Computed values

| compound | system | theory | remark | thermochemical threshold energy at 0 K [eV] |
|---|---|---|---|---|
| the gas-phase dissociative electron attachment e⁻ + Co(SiH3)(CO)3 → Co(CO)3 + SiH3⁻ | - | r2SCAN-D4//ωB97X-D3(BJ) | not checked against measurements; the double hybrid and the other functionals disagree | 1.04 |
| gas-phase dissociative ionization e⁻ + Zn(OH)(hfac) → Zn(OH) + hfac⁺ (rearranged) + 2 e⁻ | hfac: hexafluoroacetylacetonato | B2GP-PLYP-D3(BJ)//ωB97X-D3(BJ) | not checked against measurements | 14.41 |
| dissociative electron capture by gaseous SnF2Cl to give SnFCl + F⁻ | - | CCSD(T)//ωB97X-D3(BJ) | not checked against measurements | -0.61 |
| the gas-phase dissociative ionization e⁻ + AlMe(iPr) → AlMe⁺ + iPr + 2 e⁻ | - | B2GP-PLYP-D3(BJ)//ωB97X-D3(BJ) | not checked against measurements | 9.09 |
| gas-phase dissociative ionization e⁻ + ZnCl(hfac) → Zn(hfac)⁺ + Cl + 2 e⁻ | hfac: hexafluoroacetylacetonato | PBE0-D3(BJ)//ωB97X-D3(BJ) | not checked against measurements | 12.26 |
| the gas-phase dissociative ionization e⁻ + V(vinyl)Cl3 → V(vinyl)Cl2 + Cl⁺ + 2 e⁻ | - | PBE0-D3(BJ)//ωB97X-D3(BJ) | not checked against measurements | 16.19 |
| EI fragmentation ZrF + e⁻ → F⁺ + Zr + 2e⁻ in the gas phase | - | CCSD(T)//ωB97X-D3(BJ) | not checked against measurements; a ground state's spin is unsure; an atom's spin-orbit lowering may be too small | 23.76 |
| dissociative (e,2e) reaction of gas-phase TeCl4 leading to neutral TeCl3 and the Cl⁺ ion | - | ωB97M-V//ωB97X-D3(BJ) | not checked against measurements | 15.45 |
| dissociative (e,2e) reaction of gas-phase CFI2 leading to neutral CFI and the I⁺ ion | - | PBE0-D3(BJ)//ωB97X-D3(BJ) | not checked against measurements | 12.04 |
| formation of the SF3⁺/O⁻ ion pair in electron collisions with free SOF3 molecules | - | ωB97M-V//ωB97X-D3(BJ) | not checked against measurements | 10.76 |
| electron-impact ion-pair formation from gas-phase Rh(CO)(NH3) producing Rh(CO)⁻ and NH3⁺ | - | B2GP-PLYP-D3(BJ)//ωB97X-D3(BJ) | not checked against measurements | 9.90 |
| gas-phase ion-pair formation e⁻ + MgCl(NEt2) → Mg(NEt2)⁺ (rearranged) + Cl⁻ + e⁻ | - | r2SCAN-D4//ωB97X-D3(BJ) | not checked against measurements | 7.90 |
| gas-phase dissociative ionization e⁻ + GaMe2(Me-amd) → GaMe2⁺ + Me-amd + 2 e⁻ | Me-amd: N,N'-dimethylacetamidinato | r2SCAN-D4//ωB97X-D3(BJ) | not checked against measurements | 9.96 |
| the gas-phase dissociative electron attachment e⁻ + SiH2(OEt)2 → SiH2(OEt)⁻ + OEt | - | B2GP-PLYP-D3(BJ)//ωB97X-D3(BJ) | not checked against measurements; a structure keeps a stray imaginary mode | 3.83 |
| EI fragmentation MnO + e⁻ → O⁺ + Mn + 2e⁻ in the gas phase | - | B2GP-PLYP-D3(BJ)//ωB97X-D3(BJ) | not checked against measurements | 16.87 |
| gas-phase dissociative ionization e⁻ + AlMe(iPr) → Al(iPr) + CH3⁺ + 2 e⁻ | - | r2SCAN-D4//ωB97X-D3(BJ) | not checked against measurements | 12.18 |
| the gas-phase dissociative ionization e⁻ + SnCl2(py) → SnCl(py) + Cl⁺ + 2 e⁻ | py: pyridine | ωB97M-V//ωB97X-D3(BJ) | not checked against measurements | 17.12 |
| gas-phase dissociative electron attachment e⁻ + LiMe → Li⁻ + CH3 | - | r2SCAN-D4//ωB97X-D3(BJ) | not checked against measurements | 1.32 |
| the gas-phase dissociative electron attachment e⁻ + TiEtCl → TiEt⁻ + Cl | - | CCSD(T)//ωB97X-D3(BJ) | not checked against measurements | 4.27 |
| the gas-phase dissociative ionization e⁻ + CBr → C + Br⁺ + 2 e⁻ | - | ωB97M-V//ωB97X-D3(BJ) | not checked against measurements | 15.03 |
| gas-phase dissociative ionization e⁻ + iPr-fmd → (CH3)2CHNCHN + iPr⁺ + 2 e⁻ | parent molecule: the neutral radical of the N,N'-diisopropylformamidinato ligand | B2GP-PLYP-D3(BJ)//ωB97X-D3(BJ) | not checked against measurements | 10.53 |
| gas-phase dissociative ionization e⁻ + GeMe3(NSi2H6) → GeMe2(NSi2H6)⁺ + CH3 + 2 e⁻ | - | ωB97M-V//ωB97X-D3(BJ) | not checked against measurements | 9.50 |
| dissociative (e,2e) reaction of gas-phase CH2(SiCl3)2 leading to neutral SiCl3CH2SiCl2 and the Cl⁺ ion | parent molecule: bis(trichlorosilyl)methane | ωB97M-V//ωB97X-D3(BJ) | not checked against measurements | 17.84 |
| the gas-phase dissociative ionization e⁻ + Si(NMe2)(OMe) → Si(NMe2)⁺ + OCH3 + 2 e⁻ | - | B2GP-PLYP-D3(BJ)//ωB97X-D3(BJ) | not checked against measurements | 10.91 |